First-principles data

Ta3Cu (P4/mmm) | PET-OMat-S (machine-learned potential) | bulk modulus: 181 GPa
B2 ScAl | r²SCAN | bulk modulus: 82 GPa
Ba2ScAsO6 (Fm-3m) | GGA-PBEsol | bulk modulus: 160 GPa
Ba2PtAl2 (R-3m) | MACE-MPA-0 (machine-learned potential) | bulk modulus: 14 GPa
MgLaPt2P2 (P-3m1) | HSEsol | bulk modulus: 121 GPa
CoIrNi2Cu8 (I4/mmm) | GGA-PBEsol | bulk modulus: 197 GPa
Cs4OI2 (I4/mmm) | GGA-PBEsol | bulk modulus: 11 GPa
InGa5Al2P8 (R3m) | PET-OMAD-S (machine-learned potential) | bulk modulus: 77 GPa
HfZr5N6 (P4/mmm) | PET-OMat-S (machine-learned potential) | bulk modulus: 239 GPa
Li2ZnGeS2Se2 (C2) | PET-OMAD-S (machine-learned potential) | bulk modulus: 43 GPa
BaCdAsH (P4/nmm) | GGA-PBEsol | bulk modulus: 40 GPa
GaAl2P2N (Imm2) | GGA-PBEsol | bulk modulus: 108 GPa
LiZr3 (Cmcm) | GGA-PBEsol | bulk modulus: 69 GPa
Ti2Fe3S4 (Cm) | PET-OMat-S (machine-learned potential) | bulk modulus: 71 GPa
La2YCu3O6 (C2/m) | SevenNet-0+D3(BJ) (machine-learned potential) | bulk modulus: 107 GPa
AlGa3C2O2 (Fmm2) | SevenNet-l3i5 (machine-learned potential) | bulk modulus: 137 GPa